DFT results

DFT-PBEsol gives the band of the Si-Si stretch of SiH3 bonded to Si (mixed with the motion of the slab's own bonds; 2 modes per cell) at the reacting site after the step Si2H6(g) → SiH3* + SiH3* (at an adatom and the nearest rest atom (bare Si and bare Si)) on clean Si(111)-2×2 with adatoms (1.5 nm² cell) (remark: not checked against measurements; the product may have lower forms; less sure, as it couples to atoms that were held) an infrared intensity (per cell, field normal to the surface) of 5.1 km/mol.